Calculated properties

With GGA-PBEsol, we obtain for NaLi2AuI4 in I-42m, tetragonal a computed smallest direct gap of 2.372 eV.

Calculations on LiAgMgSiSe3Te in P1 with HISS+SOC yield a computed smallest direct gap of 2.669 eV and a hole mass (harmonic mean over directions) of 0.892 m_e.

Calculations on BaPbO3 in R-3, rhombohedral with HISS+SOC yield a computed smallest direct gap of 3.951 eV.

Calculations on CsRbLi2Te2 in P4mm, tetragonal with GW (G0W0 from HSE06) yield a computed smallest direct gap of 3.920 eV.

With r2SCAN meta-GGA, we obtain for Ca4Nb2O9 in P63/m, hexagonal a computed smallest direct gap of 4.635 eV.

With SOGGA11, we obtain for In4Al3Sb7 in R3m, rhombohedral a computed smallest direct gap of 0.397 eV.

With DFT-LDA, we obtain for CdPb2I6 in C2/m a computed smallest direct gap of 2.239 eV.

With B1WC, we obtain for Cs2KCo3Se6 in C2/m, monoclinic (biaxially strained by +1.2% in the (100) plane) a computed smallest direct gap of 1.813 eV.